Relaxed structures from a DFT study of these cases:
- Fe on Ga's site with added H near the interface of amorphous SiO2 on amorphous InGaZnO4
- Fe on Ga's site near the interface of amorphous SiO2 on amorphous InGaZnO4

They can include metastable forms and reference structures, such as a clean host or a free molecule. Learned potentials proposed many of the starting structures, and made any amorphous part.

A periodic cell (FeGa19In20O150Si35Zn20, charge +2, net moment 3 μB), relaxed in r2SCAN:
245
Lattice="11 0 0 0 11 0 0 0 26.3236" pbc="T T T"
O 6.902 4.552 0.031
Si 9.331 10.098 0.11
O 7.635 9.998 0.194
O 4.697 10.295 0.187
O 6.731 1.916 0.426
O 9.801 0.556 0.489
Zn 8.875 2.159 0.538
O 1.569 7.475 0.536
O 4.645 3.777 0.567
Zn 0.461 5.797 0.567
Ga 6.284 0.175 0.721
O 2.091 2.53 0.7
O 2.02 10.405 0.802
In 5.444 5.826 0.932
O 9.562 6.022 1.017
O 6.694 7.491 1.169
O 10.018 9.046 1.171
Zn 3.03 3.916 1.885
In 8.678 7.586 1.942
Ga 0.915 8.776 1.87
In 1.843 1.026 2.145
O 9.184 3.173 2.167
O 1.102 4.782 2.222
O 6.066 10.871 2.506
Zn 4.57 9.453 2.587
O 4.344 5.46 2.689
O 2.654 8.508 2.85
Ga 10.758 3.659 2.913
O 10.936 7.531 3.106
O 6.094 2.942 3.208
O 0.696 10.33 3.151
O 3.209 2.589 3.324
O 3.471 10.982 3.268
Zn 7.91 2.46 3.354
O 0.615 2.134 3.543
Zn 3.67 7.051 3.697
O 8.185 8.611 3.724
Ga 5.592 4.596 3.81
In 4.998 1.302 3.879
O 7.07 5.7 3.937
Zn 0.827 5.982 3.885
Zn 7.352 10.332 3.904
O 5.141 8.304 4.155
Ga 2.23 9.908 4.154
O 8.55 0.865 4.259
O 10.368 4.583 4.541
In 10.635 0.632 4.699
Zn 6.84 7.474 4.82
In 9.99 8.23 4.832
Ga 2.418 2.28 4.974
O 2.435 6.214 4.951
O 6.072 0.025 5.293
O 1.778 0.582 5.405
In 8.432 4.994 5.393
O 4.812 4.717 5.484
O 7.268 3.262 5.743
O 2.71 9.073 5.711
O 4.189 2.021 5.753
O 10.681 9.863 5.829
O 8.649 7.004 5.933
Zn 4.99 9.345 5.871
O 1.833 3.599 6.184
Ga 3.136 4.984 6.247
O 0.247 7.051 6.152
In 7.871 1.296 6.352
O 10.067 1.89 6.351
Zn 10.851 3.678 6.367
Ga 1.97 7.565 6.498
Ga 5.632 3.601 6.764
O 6.201 7.975 6.806
Ga 4.478 0.938 7.229
In 1.947 10.505 7.257
O 8.151 10.476 7.326
O 9.407 4.822 7.392
O 3.203 6.457 7.416
Ga 10.021 6.686 7.523
O 4.348 10.151 7.58
O 5.997 1.861 7.654
Zn 10.001 9.887 7.661
Ga 7.502 8.81 7.821
O 3.92 3.923 7.855
O 6.448 4.972 7.863
Zn 5.281 6.661 7.966
O 2.863 1.216 8.167
O 1.661 8.624 8.199
Zn 10.295 1.671 8.366
Ga 2.391 2.958 8.416
O 9.216 8.166 8.356
O 0.308 0.024 8.504
O 8.4 2.246 8.488
O 0.557 3.236 8.689
Ga 7.943 4.105 8.663
O 0.427 6.165 8.771
Ga 6.725 1.547 9.38
In 2.351 6.968 9.415
O 4.456 7.581 9.527
O 6.868 9.129 9.53
Ga 10.823 4.679 9.624
Zn 4.799 4.081 9.737
In 4.791 9.607 9.718
O 6.594 3.346 10.011
Zn 0.946 9.621 9.986
O 5.192 0.64 10.079
O 8.997 4.833 10.061
O 3.122 2.989 10.213
O 3.587 5.516 10.582
O 2.839 10.09 10.702
O 7.651 0.664 10.799
In 8.426 9.346 10.85
O 10.286 10.258 10.839
O 6.533 6.408 10.861
In 3.176 1.088 10.977
O 1.428 7.962 11.106
O 0.594 4.897 11.302
O 9.708 2.372 11.409
Fe 8.032 5.808 11.405
Ga 4.794 6.713 11.421
Zn 2.441 4.225 11.536
O 9.056 7.285 11.608
Ga 10.592 0.791 11.85
In 7.705 2.621 11.874
O 1.267 1.556 11.957
O 4.731 8.484 12.068
In 0.255 6.827 12.403
O 5.714 2.492 12.46
Zn 10.654 3.721 12.541
O 7.545 4.627 12.607
In 2.717 8.948 12.752
O 7.592 9.406 12.771
O 3.608 1.012 13.057
O 4.566 5.67 13.12
O 2.205 6.833 13.422
O 9.916 10.979 13.421
O 2.459 4.123 13.465
Ga 5.762 9.143 13.536
O 5.969 0.067 13.647
Si 5.096 1.439 13.583
O 10.209 5.424 13.578
Zn 8.545 7.902 13.614
O 10.443 8.331 13.689
Zn 7.933 0.117 13.775
O 1.363 10.154 13.765
Si 3.109 5.576 13.936
In 1.905 1.941 14.006
O 8.211 2.052 13.991
In 5.833 4.121 14.015
O 10.853 2.621 14.092
Si 10.841 9.832 14.172
O 6.666 7.716 14.402
O 4.087 9.185 14.521
O 5.017 2.401 14.854
Si 9.472 2.499 14.952
Si 9.78 5.401 15.153
O 8.676 6.604 15.368
O 9.098 3.981 15.496
O 6.404 5.241 15.543
O 3.442 5.592 15.509
Si 7.023 6.687 15.629
O 10.347 9.956 15.718
O 2.081 1.982 15.976
O 0.067 5.641 16.079
Si 4.064 9.663 16.097
O 9.744 1.494 16.175
O 5.383 10.578 16.268
O 7.889 10.75 16.436
O 2.743 10.486 16.497
Si 9.496 10.968 16.659
O 6.673 7.353 17.048
Si 2.461 0.967 17.148
O 4.402 3.711 17.079
Si 3.593 5.086 17.056
O 4.252 8.427 17.101
Si 6.51 0.162 17.25
O 6.313 1.76 17.41
O 2.087 4.933 17.639
Si 0.57 5.496 17.611
Si 5.285 7.468 17.895
O 3.781 1.385 18.007
Si 4.958 2.493 17.963
O 4.468 6.084 17.986
O 1.252 0.887 18.211
O 0.542 6.989 18.242
O 9.902 10.744 18.189
O 10.568 4.535 18.445
O 6.48 10.494 18.722
Si 10.902 0.701 19.051
O 10.065 2.07 19.254
O 5.766 8.048 19.334
O 5.337 3.059 19.437
O 2.576 8.088 19.569
Si 10.333 3.579 19.733
Si 1.12 7.383 19.69
Si 5.866 9.582 19.905
O 4.327 9.934 20.285
O 3.124 4.058 20.43
O 0.249 0.047 20.473
O 0.137 8.415 20.455
O 1.291 6.036 20.557
O 0.655 3.518 20.651
Si 4.699 3.851 20.677
O 9.105 4.121 20.665
Si 3.31 8.806 20.831
O 5.304 5.347 20.872
Si 1.758 4.591 21.081
Si 0.591 9.722 21.316
O 6.692 9.767 21.274
O 4.03 7.639 21.715
O 2.165 9.567 21.68
O 4.931 3.014 22.042
Si 5.011 6.402 22.063
Si 8.808 3.975 22.247
O 6.456 6.991 22.449
O 7.525 3.041 22.509
O 1.905 4.726 22.684
O 10.823 9.805 22.715
Si 6.736 10.375 22.794
O 6.06 0.843 22.881
O 8.887 8.046 22.861
Si 6.099 2.441 22.992
O 10.151 3.44 22.973
O 8.524 5.414 23.002
O 8.32 10.611 23.102
Si 7.844 6.883 23.219
O 4.368 5.557 23.322
Si 9.428 9.485 23.409
Si 2.923 5.043 23.883
O 6.064 9.409 23.889
O 5.791 2.904 24.525
Si 10.562 3.442 24.539
O 0.719 2.337 24.778
O 2.968 3.668 24.767
O 2.383 6.31 24.76
O 7.581 6.912 24.837
O 9.696 9.451 24.999
O 2.845 9.066 25.091
O 2.974 0.903 25.159
O 10.903 4.92 25.171
O 9.12 3.177 25.287
Si 2.219 2.357 25.401
In 8.72 5.278 25.636
In 6.229 8.443 25.644
Si 2.771 7.554 25.722
Si 3.121 10.453 25.918
Si 5.956 3.23 26.093
O 4.33 7.291 26.214

A periodic cell (FeGa19In20O150Si35Zn20, charge +2, net moment 3 μB), relaxed in r2SCAN:
245
Lattice="11 0 0 0 11 0 0 0 26.3236" pbc="T T T"
O 6.885 4.564 0.004
Si 9.333 10.095 0.08
O 4.727 10.3 0.11
O 7.639 9.996 0.192
O 9.823 0.553 0.423
O 6.753 1.92 0.467
Zn 8.899 2.141 0.463
Zn 0.466 5.823 0.516
O 1.561 7.498 0.506
O 4.664 3.755 0.614
Ga 6.277 0.171 0.715
O 2.143 2.523 0.731
O 2.07 10.421 0.825
In 5.408 5.818 0.936
O 9.565 6.058 0.964
O 6.636 7.499 1.133
O 10.023 9.062 1.156
In 8.629 7.606 1.839
Ga 0.909 8.775 1.849
Zn 3.011 3.899 1.947
O 9.122 3.309 2.006
In 1.864 1.027 2.181
O 1.098 4.791 2.157
O 6.014 10.86 2.494
Zn 4.574 9.445 2.638
O 4.273 5.457 2.692
Ga 10.726 3.667 2.779
O 2.694 8.505 2.822
Zn 7.836 2.523 3.108
O 10.962 7.541 3.079
O 0.68 10.287 3.167
O 0.459 2.082 3.329
O 6.009 2.915 3.256
O 3.154 2.581 3.449
O 3.468 10.979 3.36
O 8.131 8.618 3.589
Zn 3.646 7.048 3.735
Ga 5.509 4.583 3.819
O 6.974 5.7 3.811
Zn 0.824 5.973 3.819
Zn 7.441 10.38 3.774
In 4.998 1.266 4.007
O 8.505 1.005 4.095
Ga 2.208 9.863 4.128
O 5.101 8.314 4.246
O 10.375 4.572 4.428
In 10.578 0.709 4.633
In 9.927 8.27 4.733
Zn 6.83 7.496 4.759
O 2.375 6.222 4.96
Ga 2.505 2.238 5.153
In 8.429 5 5.17
O 6.234 10.991 5.268
O 1.633 0.627 5.446
O 4.757 4.693 5.506
O 2.541 9.101 5.721
O 10.005 10.038 5.719
O 7.255 3.352 5.766
O 8.563 6.991 5.752
O 4.201 1.917 5.939
Zn 5.043 9.428 5.914
O 0.164 7.187 6.116
In 7.821 1.323 6.195
O 1.788 3.614 6.199
O 9.953 1.939 6.331
Zn 10.821 3.691 6.273
Ga 3.081 5.009 6.268
Ga 1.899 7.583 6.512
Ga 5.593 3.565 6.775
O 6.192 8.036 6.885
O 9.396 4.885 7.184
In 1.979 10.562 7.29
O 3.124 6.491 7.422
Ga 9.954 6.74 7.456
O 4.221 10.181 7.523
Zn 9.917 9.994 7.642
Ga 4.501 1.002 7.707
O 6.092 1.931 7.654
O 7.876 10.783 7.776
O 3.834 3.975 7.872
O 6.347 4.85 8.008
Zn 5.251 6.701 7.985
Ga 7.415 8.898 7.952
O 9.146 8.275 8.146
O 1.582 8.682 8.223
O 2.743 1.283 8.314
O 0.242 0.086 8.425
Zn 10.27 1.765 8.375
Ga 8.068 4.186 8.389
Ga 2.319 3.05 8.512
O 8.389 2.365 8.62
O 0.502 3.325 8.734
O 0.292 6.227 8.753
Ga 7.061 0.997 9.117
In 2.211 7.024 9.432
O 4.383 7.551 9.521
O 5.136 0.647 9.621
Zn 4.644 4.439 9.679
Ga 10.704 4.756 9.684
O 6.786 9.124 9.653
In 4.72 9.561 9.736
O 8.879 4.839 9.899
Zn 0.913 9.649 10.002
O 3.202 3.088 10.248
O 5.964 5.543 10.659
O 3.232 5.654 10.67
O 2.861 10.117 10.709
O 7.699 0.625 10.789
O 10.307 10.294 10.847
In 3.229 1.135 10.897
O 8.389 7.403 10.877
In 8.328 9.627 11.012
O 1.396 8.029 11.172
O 0.513 4.924 11.333
Fe 7.653 5.675 11.339
O 9.791 2.418 11.439
Ga 4.664 6.647 11.414
Zn 2.318 4.178 11.583
Ga 10.646 0.825 11.856
O 1.335 1.573 11.914
In 7.812 2.369 11.954
O 9.099 6.774 11.968
O 4.776 8.421 12.06
O 5.746 2.357 12.212
In 0.36 6.781 12.498
Zn 10.545 3.777 12.612
O 7.598 4.407 12.589
In 2.741 8.977 12.75
O 3.641 0.967 12.978
O 7.674 9.329 12.969
O 4.554 5.619 13.136
Si 5.149 1.4 13.431
O 9.93 10.976 13.412
O 2.427 4.109 13.508
O 2.261 6.838 13.479
O 5.993 0.015 13.587
Ga 5.797 9.063 13.56
O 10.296 5.405 13.701
Zn 8.595 7.786 13.74
O 10.481 8.33 13.668
O 1.39 10.185 13.775
In 5.923 4.116 13.904
In 1.939 1.903 13.973
Si 3.122 5.539 13.976
Zn 7.931 0.024 14.056
O 8.241 1.967 14.085
O 10.882 2.577 14.108
Si 10.862 9.833 14.147
O 6.628 7.608 14.451
O 4.106 9.15 14.512
O 5.113 2.398 14.678
Si 9.527 2.452 14.997
Si 9.812 5.354 15.242
O 8.678 6.54 15.432
O 9.15 3.924 15.567
O 6.416 5.134 15.55
O 3.441 5.565 15.551
Si 7.011 6.584 15.667
O 10.368 9.922 15.706
O 2.166 1.913 15.943
Si 4.094 9.607 16.092
O 9.817 1.457 16.229
O 0.091 5.635 16.158
O 5.42 10.526 16.24
O 7.924 10.741 16.38
O 2.777 10.416 16.524
Si 9.546 10.929 16.666
Si 2.493 0.912 17.138
O 4.412 3.65 17.072
Si 3.604 5.029 17.079
O 6.693 7.242 17.098
O 4.301 8.368 17.089
Si 6.533 0.124 17.225
O 6.323 1.716 17.4
O 2.106 4.866 17.688
Si 0.604 5.463 17.673
Si 5.298 7.402 17.917
O 3.801 1.329 18.021
Si 4.972 2.447 17.97
O 4.468 6.027 18.024
O 1.256 0.85 18.175
O 9.909 10.69 18.203
O 0.59 6.958 18.295
O 10.579 4.511 18.487
O 6.53 10.433 18.683
Si 10.924 0.661 19.045
O 10.086 2.027 19.264
O 5.774 8.01 19.348
O 5.359 3.02 19.442
O 2.619 8.081 19.593
Si 1.176 7.354 19.734
Si 10.339 3.536 19.754
Si 5.903 9.55 19.888
O 4.374 9.93 20.284
O 3.131 3.968 20.436
O 0.292 0.011 20.463
O 0.19 8.375 20.51
O 1.367 6.002 20.588
O 0.659 3.487 20.674
Si 4.711 3.811 20.68
O 9.098 4.073 20.672
Si 3.354 8.81 20.846
O 5.277 5.324 20.866
Si 1.784 4.537 21.095
O 6.745 9.757 21.243
Si 0.637 9.706 21.334
O 4.065 7.643 21.736
O 2.213 9.578 21.697
O 4.959 3 22.057
Si 5.027 6.385 22.06
Si 8.825 3.955 22.26
O 6.488 6.952 22.413
O 7.544 3.029 22.555
O 1.938 4.665 22.697
O 10.857 9.802 22.727
O 8.911 8.033 22.829
Si 6.768 10.359 22.765
O 6.085 0.821 22.868
Si 6.116 2.417 23.012
O 10.187 3.429 22.956
O 8.553 5.402 23.008
O 8.349 10.601 23.085
Si 7.866 6.874 23.203
O 4.388 5.557 23.333
Si 9.449 9.466 23.391
O 6.092 9.374 23.837
Si 2.938 5.049 23.89
Si 10.586 3.455 24.523
O 5.789 2.847 24.553
O 2.365 6.339 24.715
O 0.743 2.364 24.81
O 2.991 3.703 24.817
O 7.59 6.922 24.818
O 9.688 9.412 24.984
O 10.907 4.937 25.146
O 2.835 9.091 25.076
O 2.982 0.923 25.156
O 9.127 3.187 25.238
Si 2.245 2.379 25.43
In 8.711 5.269 25.61
In 6.195 8.442 25.61
Si 2.76 7.572 25.69
Si 3.135 10.471 25.907
Si 5.961 3.222 26.111
O 4.311 7.281 26.18

A periodic cell (FeGa19In20O150Si35Zn20, charge +3), relaxed in HSE06:
245
Lattice="11 0 0 0 11 0 0 0 26.3236" pbc="T T T"
Si 9.312 10.071 0.105
O 4.729 10.299 0.092
O 7.623 9.965 0.237
O 9.79 0.533 0.419
O 6.737 1.897 0.38
Zn 8.886 2.138 0.46
O 1.591 7.484 0.518
O 4.675 3.739 0.558
Zn 0.453 5.825 0.571
Ga 6.265 0.166 0.705
O 2.165 2.498 0.743
O 2.086 10.41 0.818
In 5.409 5.788 0.876
O 9.547 6.042 1.016
O 6.662 7.445 1.105
O 10.02 9.045 1.176
In 8.619 7.611 1.852
Ga 0.947 8.765 1.861
Zn 3.035 3.874 1.952
O 9.15 3.208 2.076
In 1.865 1.001 2.18
O 1.088 4.75 2.199
O 6.027 10.868 2.491
O 4.34 5.439 2.668
Zn 4.58 9.459 2.659
Ga 10.736 3.619 2.843
O 2.729 8.504 2.837
O 0.03 7.516 3.092
O 0.732 10.292 3.138
Zn 7.898 2.437 3.233
O 6.071 2.891 3.279
O 0.52 2.061 3.411
O 3.47 10.998 3.359
O 3.192 2.608 3.483
O 8.183 8.59 3.643
Zn 3.696 7.038 3.719
Ga 5.563 4.567 3.8
Zn 0.857 5.931 3.846
Zn 7.409 10.342 3.804
O 7.024 5.674 3.91
In 5.002 1.275 3.997
Ga 2.228 9.86 4.145
O 8.556 0.895 4.203
O 5.146 8.306 4.239
O 10.369 4.526 4.503
In 10.624 0.645 4.671
In 9.985 8.175 4.746
Zn 6.86 7.475 4.793
O 2.437 6.189 4.963
Ga 2.517 2.23 5.156
O 6.192 0.006 5.265
In 8.438 4.977 5.288
O 1.701 0.609 5.465
O 4.79 4.665 5.486
O 2.631 9.067 5.715
O 10.518 9.858 5.71
O 7.303 3.296 5.799
O 8.63 6.965 5.825
O 4.219 1.928 5.941
Zn 5.065 9.431 5.918
O 0.223 7.025 6.131
In 7.823 1.263 6.291
O 1.826 3.588 6.304
Zn 10.808 3.647 6.309
Ga 3.141 4.994 6.265
O 10.004 1.878 6.356
Ga 1.935 7.554 6.49
Ga 5.635 3.579 6.76
O 6.236 8.054 6.884
In 1.991 10.505 7.275
O 9.386 4.847 7.363
O 3.2 6.474 7.427
Ga 10.007 6.679 7.489
O 8.133 10.581 7.489
Zn 9.984 9.873 7.552
O 4.249 10.207 7.558
Ga 4.486 1.033 7.653
O 6.104 1.935 7.671
O 3.909 3.932 7.881
O 6.389 4.961 7.924
Zn 5.263 6.708 7.916
Ga 7.514 8.88 7.917
O 1.605 8.602 8.165
O 2.711 1.289 8.281
O 9.21 8.156 8.273
Zn 10.258 1.656 8.351
Ga 2.312 3.072 8.391
O 0.271 10.989 8.446
Ga 7.958 4.146 8.531
O 8.434 2.364 8.648
O 0.488 3.248 8.785
O 0.415 6.178 8.802
In 2.338 7.043 9.414
Ga 6.747 1.671 9.48
O 4.476 7.665 9.506
O 6.861 9.203 9.626
O 4.997 0.793 9.658
Zn 4.78 4.142 9.723
Ga 10.906 4.716 9.721
In 4.775 9.7 9.707
Zn 0.791 9.631 9.939
O 8.945 5.074 9.971
O 3.034 3.108 10.242
O 6.534 3.417 10.209
O 2.713 10.101 10.495
O 3.627 5.629 10.584
In 2.992 1.123 10.693
O 6.63 6.387 10.682
In 8.228 9.945 10.941
O 10.217 10.448 10.857
O 7.45 0.858 10.995
O 1.398 8.012 11.124
Fe 8.064 5.856 11.218
Ga 4.814 6.928 11.308
O 0.677 4.947 11.396
O 9.672 2.558 11.559
Zn 2.579 4.339 11.646
O 8.969 7.099 11.707
Ga 10.539 0.954 11.901
O 4.816 8.752 11.924
O 1.31 1.501 12.079
In 7.604 2.65 12.074
O 7.914 4.839 12.426
O 3.813 0.428 12.505
In 0.424 6.863 12.537
In 2.796 9.265 12.597
Zn 10.723 3.764 12.661
O 5.657 2.528 12.934
O 7.636 9.424 12.862
O 4.704 6.327 13.07
Si 4.899 1.151 13.445
O 9.918 0.03 13.46
O 3.01 4.469 13.533
Ga 5.766 9.128 13.538
O 2.242 7.148 13.552
O 10.438 8.386 13.634
O 10.379 5.45 13.667
Zn 8.539 7.932 13.732
O 5.996 0.038 13.833
Si 3.362 6.053 13.915
O 1.363 10.237 13.862
Zn 7.935 0.14 14.006
O 8.277 2.065 14.076
In 1.815 1.427 14.165
O 10.951 2.587 14.166
Si 10.812 9.863 14.183
O 6.627 7.728 14.451
O 4.079 9.223 14.504
O 3.967 1.844 14.603
In 4.88 3.762 14.559
Si 9.561 2.486 15.009
O 6.4 4.997 14.966
Si 9.802 5.401 15.184
O 8.57 6.48 15.235
Si 6.898 6.436 15.415
O 3.671 5.853 15.525
O 9.217 3.963 15.565
O 10.299 9.925 15.725
O 1.683 1.679 16.139
Si 4.087 9.573 16.108
O 9.769 1.472 16.234
O 10.982 5.809 16.168
O 5.392 10.478 16.357
O 7.888 10.793 16.428
O 2.79 10.362 16.622
Si 9.506 10.957 16.7
O 4.395 3.754 16.8
O 6.577 6.845 16.937
Si 3.577 5.196 17.026
O 4.324 8.258 16.991
Si 6.502 0.184 17.246
O 6.198 1.79 17.229
Si 2.369 0.806 17.275
O 2.068 4.935 17.479
Si 0.551 5.519 17.643
Si 5.333 7.339 17.849
O 3.689 1.492 17.947
Si 4.888 2.539 17.854
O 4.41 6.023 18.119
O 9.899 10.684 18.216
O 0.578 6.971 18.331
O 1.344 0.597 18.495
O 10.623 4.487 18.455
O 6.537 10.634 18.755
O 5.939 8.09 19.147
Si 10.884 0.587 19.162
O 10.134 2.012 19.227
O 5.292 3.217 19.247
O 2.612 8.057 19.598
Si 10.376 3.516 19.733
Si 1.174 7.34 19.774
Si 5.945 9.581 19.843
O 4.393 9.883 20.188
O 3.139 3.973 20.455
Si 4.728 3.868 20.621
O 9.142 4.048 20.647
O 1.367 5.969 20.582
O 0.205 8.347 20.569
O 0.054 10.961 20.623
O 0.688 3.455 20.653
O 5.273 5.376 20.834
Si 3.356 8.823 20.819
Si 1.784 4.516 21.115
O 6.742 9.719 21.224
Si 0.621 9.676 21.409
O 2.228 9.646 21.632
O 4.084 7.676 21.716
O 5.086 2.964 21.9
Si 5.016 6.401 22.061
Si 8.868 3.946 22.241
O 6.472 6.944 22.441
O 7.619 2.983 22.531
O 1.911 4.651 22.709
Si 6.828 10.34 22.741
O 6.142 0.801 22.83
O 8.914 8.005 22.819
Si 6.175 2.398 22.948
O 8.55 5.391 22.939
O 10.94 9.673 22.853
O 10.225 3.457 22.965
O 8.421 10.569 23.004
Si 7.873 6.846 23.191
O 4.352 5.537 23.285
Si 9.467 9.416 23.413
O 6.182 9.38 23.846
Si 2.92 5.039 23.892
O 5.79 2.864 24.465
Si 10.595 3.477 24.541
O 2.376 6.335 24.713
O 0.738 2.378 24.842
O 2.983 3.693 24.812
O 7.615 6.884 24.804
O 9.614 9.37 25.01
O 2.971 0.914 25.147
O 2.84 9.081 25.072
O 9.139 3.205 25.249
O 10.902 4.954 25.174
Si 2.246 2.368 25.439
In 8.723 5.273 25.648
In 6.238 8.424 25.603
Si 2.774 7.566 25.688
Si 3.14 10.463 25.899
Si 5.961 3.206 26.038
O 4.333 7.271 26.15
O 6.882 4.544 26.275

A periodic cell (FeGa19In20O150Si35Zn20, charge +2, net moment 3 μB), relaxed in HSE06:
245
Lattice="11 0 0 0 11 0 0 0 26.3236" pbc="T T T"
O 6.881 4.565 0.007
Si 9.324 10.091 0.089
O 4.742 10.319 0.054
O 7.632 9.981 0.19
O 9.785 0.552 0.431
O 6.732 1.913 0.433
Zn 8.876 2.157 0.511
O 1.568 7.496 0.517
O 4.658 3.766 0.582
Zn 0.438 5.824 0.568
Ga 6.275 0.168 0.704
O 2.151 2.508 0.722
O 2.108 10.431 0.813
In 5.397 5.818 0.9
O 9.533 6.058 0.995
O 6.645 7.48 1.113
O 10.011 9.052 1.161
In 8.614 7.622 1.848
Zn 3.02 3.881 1.942
Ga 0.933 8.755 1.874
O 9.123 3.22 2.122
In 1.88 1.011 2.173
O 1.073 4.755 2.195
O 6.032 10.83 2.479
O 4.33 5.443 2.678
Zn 4.584 9.431 2.669
O 2.715 8.49 2.84
Ga 10.727 3.622 2.857
O 0.004 7.511 3.089
O 0.728 10.282 3.123
O 6.04 2.876 3.239
Zn 7.881 2.457 3.308
O 3.482 10.972 3.346
O 0.507 2.052 3.389
O 3.167 2.573 3.435
O 8.177 8.581 3.645
Zn 3.676 7.027 3.736
Ga 5.556 4.548 3.792
Zn 7.406 10.331 3.814
O 7.018 5.652 3.921
Zn 0.834 5.93 3.862
In 5.008 1.25 3.987
Ga 2.224 9.863 4.144
O 8.55 0.878 4.21
O 5.14 8.279 4.239
O 10.367 4.532 4.507
In 10.619 0.631 4.649
Zn 6.855 7.452 4.801
In 9.977 8.181 4.754
O 2.423 6.173 4.967
Ga 2.504 2.212 5.121
In 8.428 4.964 5.319
O 6.187 10.979 5.261
O 1.7 0.576 5.417
O 4.767 4.619 5.464
O 7.286 3.245 5.718
O 2.615 9.051 5.712
O 10.516 9.859 5.727
O 8.625 6.966 5.823
O 4.196 1.885 5.896
Zn 5.074 9.405 5.915
O 0.22 7.049 6.128
In 7.859 1.258 6.32
O 10.041 1.856 6.329
O 1.828 3.565 6.258
Zn 10.817 3.641 6.325
Ga 3.132 4.965 6.263
Ga 1.939 7.537 6.505
Ga 5.646 3.567 6.742
O 6.217 8.015 6.885
In 1.952 10.491 7.244
O 9.388 4.824 7.327
O 3.193 6.444 7.422
Ga 10.001 6.657 7.478
O 8.115 10.538 7.484
Ga 4.457 0.994 7.603
O 6.064 1.892 7.63
Zn 9.972 9.852 7.579
O 4.255 10.165 7.552
O 6.427 4.964 7.828
O 3.91 3.9 7.866
Ga 7.5 8.836 7.912
Zn 5.261 6.672 7.954
O 2.708 1.237 8.224
O 1.647 8.608 8.203
Zn 10.282 1.641 8.339
O 9.2 8.129 8.277
Ga 2.323 3.009 8.396
O 8.421 2.291 8.502
O 0.272 10.962 8.461
Ga 7.939 4.105 8.579
O 0.502 3.236 8.727
O 0.425 6.15 8.743
Ga 6.744 1.588 9.399
In 2.323 6.983 9.416
O 4.433 7.6 9.543
Ga 10.821 4.696 9.641
O 6.832 9.149 9.617
O 4.995 0.735 9.691
Zn 4.775 4.074 9.725
In 4.741 9.628 9.66
O 6.588 3.392 10.028
O 8.975 4.928 9.966
Zn 0.868 9.617 9.977
O 3.072 3.033 10.205
O 3.558 5.551 10.597
O 2.834 10.088 10.712
O 6.471 6.312 10.828
O 7.552 0.804 10.855
In 3.101 1.104 10.873
In 8.251 9.868 10.901
O 10.25 10.361 10.859
O 1.403 7.972 11.122
O 0.582 4.956 11.316
Fe 7.967 5.756 11.274
Ga 4.749 6.745 11.414
O 9.748 2.506 11.471
Zn 2.421 4.248 11.538
O 8.933 7.006 11.746
Ga 10.579 0.892 11.872
In 7.741 2.614 11.889
O 1.282 1.568 11.976
O 4.733 8.484 12.098
O 7.675 4.733 12.546
In 0.339 6.818 12.476
O 5.782 2.603 12.571
Zn 10.669 3.79 12.614
In 2.726 9.007 12.721
O 7.6 9.425 12.825
O 3.64 1.061 12.935
O 4.578 5.67 13.136
O 9.9 0.022 13.424
O 2.46 4.161 13.473
O 2.251 6.877 13.456
O 5.973 0.102 13.636
Si 5.088 1.456 13.56
Zn 8.525 7.889 13.617
O 10.408 8.366 13.589
Ga 5.77 9.152 13.551
O 10.308 5.452 13.668
O 1.351 10.145 13.755
Zn 7.922 0.157 13.931
Si 3.126 5.599 13.948
In 1.952 1.955 13.992
O 8.247 2.102 14.034
O 10.903 2.629 14.127
In 5.707 4.099 14.135
Si 10.819 9.848 14.126
O 6.665 7.717 14.436
O 4.098 9.231 14.515
O 4.882 2.355 14.862
Si 9.527 2.519 14.981
Si 9.825 5.424 15.215
O 8.705 6.619 15.382
O 6.493 5.214 15.526
O 3.485 5.573 15.516
O 9.173 3.994 15.554
Si 7.057 6.679 15.637
O 10.322 9.932 15.678
O 2.086 1.933 15.959
O 0.091 5.698 16.148
Si 4.09 9.665 16.098
O 9.785 1.486 16.184
O 5.41 10.579 16.271
O 7.905 10.787 16.403
O 2.773 10.466 16.532
Si 9.523 10.962 16.644
O 4.434 3.726 17.088
Si 3.608 5.092 17.076
O 6.704 7.306 17.067
O 4.301 8.41 17.068
Si 6.529 0.177 17.246
Si 2.475 0.953 17.151
O 6.317 1.77 17.406
O 2.107 4.937 17.653
Si 0.593 5.507 17.666
Si 5.313 7.464 17.895
O 3.786 1.4 18.005
Si 4.967 2.498 17.975
O 4.479 6.094 17.996
O 1.271 0.87 18.215
O 9.925 10.725 18.169
O 0.569 6.991 18.302
O 10.595 4.528 18.475
O 6.518 10.503 18.708
Si 10.919 0.678 19.047
O 10.091 2.05 19.249
O 5.794 8.065 19.319
O 5.35 3.057 19.444
O 2.604 8.101 19.597
Si 10.344 3.555 19.746
Si 1.166 7.373 19.743
Si 5.899 9.594 19.893
O 4.364 9.946 20.28
O 0.252 0.012 20.463
O 3.124 3.979 20.452
O 0.183 8.382 20.526
O 1.365 6.009 20.568
O 0.655 3.504 20.671
Si 4.704 3.832 20.692
O 9.107 4.083 20.665
Si 3.345 8.831 20.846
O 5.258 5.347 20.866
Si 1.776 4.553 21.1
O 6.737 9.787 21.246
Si 0.624 9.719 21.34
O 4.063 7.667 21.727
O 2.204 9.606 21.685
O 4.97 3.006 22.049
Si 5.013 6.405 22.063
Si 8.825 3.969 22.253
O 6.473 6.96 22.423
O 7.549 3.038 22.537
O 1.916 4.699 22.696
O 10.857 9.805 22.737
O 8.9 8.047 22.832
Si 6.778 10.375 22.771
O 6.096 0.835 22.879
Si 6.126 2.43 23.007
O 10.17 3.446 22.978
O 8.548 5.42 22.971
O 8.359 10.613 23.074
Si 7.862 6.88 23.196
O 4.361 5.572 23.321
Si 9.447 9.474 23.398
O 6.119 9.381 23.838
Si 2.92 5.06 23.891
O 5.796 2.879 24.535
Si 10.568 3.474 24.546
O 2.363 6.344 24.726
O 0.726 2.385 24.823
O 2.971 3.705 24.799
O 7.591 6.913 24.808
O 9.682 9.421 24.988
O 2.965 0.926 25.124
O 2.831 9.091 25.07
O 10.884 4.957 25.166
O 9.125 3.207 25.28
Si 2.235 2.378 25.421
In 8.703 5.285 25.633
In 6.205 8.448 25.605
Si 2.757 7.58 25.694
Si 3.146 10.481 25.884
Si 5.96 3.224 26.099
O 4.312 7.291 26.17
